Simulation summary

With B3LYP-D4/C-PCM, we obtain for the oxidation of the Si–Si bond in the silicon cluster model SiH(SiH3)2-SiH3 by ClO⁻ in aqueous solution (one-step oxidation, [etchant] = 1 M, 3 extra explicit H2O) (remark: this method missed its lab check) a ΔG(lower → upper point) at T = 25 °C using the barrier-determining pair from ωB97M-V of 60.5 kJ mol⁻¹.
With r²SCAN+rVV10, we obtain for a Mo atom (bonded to 2 O and 2 Cl, and to Ni of the surface) of intact adsorbed MoO2Cl2 on bare (110) face of NiAl (θ = 1.08 nm⁻²) a d(Mo–O) of 1.81 Å, a d(Mo–Cl) of 2.57 Å, a Mo–Ni bond length to the surface of 2.23 Å and a height h above the top non-H atom of the adsorbate-free slab of 1.9 Å.
With HSE06 ΔSCF on r²SCAN geometries, we obtain for interstitial O next to interstitial O in monoclinic ZrO2 [P21/c] (charge -2, atom: Zr with 9 O at 2.08 to 2.74 Å, 2.1 Å from the defect) (remark: such values missed their lab check, which had only other elements) a Zr 3d XPS chemical shift relative to the defect-free host of -0.60 eV.
With scalar-relativistic r²SCAN, we obtain for an isolated pair of neutral Na and Ca atoms (lowest electronic state found, spin-unrestricted) a number of excess majority-spin electrons at a distance of 0.125 Å of 1, a number of excess majority-spin electrons at a distance of 0.15 Å of 1, a number of excess majority-spin electrons at a distance of 0.2 Å of 1, a number of excess majority-spin electrons at a distance of 0.25 Å of 1, a number of excess majority-spin electrons at a distance of 0.3 Å of 1 and a number of excess majority-spin electrons at a distance of 0.35 Å of 1.
Calculations on InMe3 adsorbed on α-cristobalite SiO2(101) with 2.4 OSiMe3 and 2.4 OH per nm² (coverage 0.61 per nm², intact) with ωB97M-V//r²SCAN+rVV10 (remark: not checked against measurements; distant slab atoms move, so it may depend on the cell's size; one of several forms of this termination) yield an adsorption energy E_ads (negative = exothermic) of -0.79 eV.
Calculations on one H2O molecule on free-standing monolayer h-BN with a ten-atom hole (two fused rings) whose 8 rim atoms each carry one H (the relaxed defect's two sides differ, and one is called the upper) with r²SCAN+rVV10 (remark: r2SCAN+rVV10 missed its lab check on the few such cases measured; the molecule can also react with the sheet) yield an adsorption energy (in its physisorption well on the upper side, negative if bound) of -0.370 eV and a barrier to pass through the sheet from its physisorption well on the upper side of 0.089 eV.
With B2GP-PLYP-D3(BJ)//ωB97X-D3(BJ), we obtain for the gas-phase dissociation SiCl(OMe)2 → Si(OMe)2 + Cl (remark: not checked against measurements) a bond dissociation energy (BDE) at 0 K of 2.72 eV.
With r2SCAN meta-GGA, we obtain for an O atom (bonded to 2 In and 1 Zn; 3.42 Å from the defect) at an O vacancy holding one H (charge -1; as H on metal; the missing O was bonded to 4 In; nearest metals In at 1.9 Å, In at 2.1 Å, In at 2.3 Å, In at 2.6 Å and Zn at 3.1 Å) in amorphous InZnO_x (In/Zn = 1/1) (remark: not checked against measurements; a learned potential made the glass; it may ionize in a larger cell; metals trap two of the electrons, and in HSE06 such forms are almost never as stable as charge +1; without the cell's charged background, about 0.2 eV higher per unit of positive charge; with the core hole its sign may differ) an initial-state O 1s core-level binding energy shift relative to the O average in the defect-free film of -0.63 eV and an initial-state O 1s core-level shift (CLS) from the same atom's binding energy in the pristine structure of -0.04 eV.
With B2GP-PLYP-D3(BJ)//ωB97X-D3(BJ), we obtain for the removal of SH from gaseous AlH2(SH) to leave AlH2 (remark: not checked against measurements) a bond dissociation energy (BDE) at 0 K of 4.07 eV.
Calculations on the reaction CH2NH2* → CH2* + NH2* on Ni/Si-terminated NiSi(111) with RPBE//rev-vdW-DF2 yield an activation energy (Ea) relative to the adsorbed reactant state of 1.12 eV.
Calculations on the gas-phase dissociation CuCl2 → CuCl + Cl with r²SCAN-D4//ωB97X-D3(BJ) (remark: not checked against measurements; the double hybrid and the other functionals disagree) yield a bond dissociation energy (BDE) at 0 K of 3.20 eV.
With HISS, we obtain for an O vacancy with added F near the interface of amorphous HfO2 on amorphous InGaZnO4 (1.9 Å into the amorphous HfO2 from interface 1) (remark: one site in one model; includes a wider rearrangement of the stack; a lower structure may be missing; not checked against measurements) a defect passivation energy, F2 molecule reference, mid-gap Fermi level of amorphous InGaZnO4 (negative = energy released) of -2.08 eV and an energy change on passivation from HF, evolving 1/2 H2, with the Fermi level at midgap of amorphous InGaZnO4 (exothermic < 0) of 0.96 eV.
With DFT-LDA, we obtain for antipolar orthorhombic (Pbca) Hf0.5Zr0.5O2 doped with 9.38 cat.% Zn, charge-compensated by oxygen vacancies on 4.69% of the O sites (σ = 0, single SQS configuration, Zr15Hf14Zn3O61) (remark: not checked against measurements) an energy relative to the polar o-phase (Pca2_1) of -10.4 meV per formula unit.
Calculations on the gas-phase dissociation InBr3(thf)⁺ → InBr3 + THF⁺ (thf: tetrahydrofuran) with ωB97M-V//ωB97X-D3(BJ) (remark: not checked against measurements) yield a dissociation energy D_0 of 1.08 eV.
With r2SCAN meta-GGA, we obtain for substitutional Ta on the Au site at the maximum of the generalized stacking fault energy (GSFE) curve for 1/6[11-2] slip on the (111) plane in Au (gold) [Fm-3m, #225] a QTAIM charge of Ta in the site adjacent to the fault plane of 1.72 e, a nearest-neighbor distance of Ta on the site nearest the fault plane of 2.8 Å, a Bader charge of Ta far from the fault of 1.72 e, a nearest-neighbor distance of Ta far from the fault of 2.868 Å and a relaxation volume at a bulk-like site far from the fault plane of 0.1 Å^3.
Calculations on the loss of one H atom from adsorbed CH3CHCH2 to the Cu(111) surface, leaving CH3CHCH* and H* with harmonic transition-state theory on RPBE//rev-vdW-DF2 (remark: the reactant is unbound in this method, so this means little) yield a log10 kf(200 °C) in s⁻¹ of -0.2, a log10 kf(300 °C) in s⁻¹ of 2.1 and a log10 kf(400 °C) in s⁻¹ of 3.7.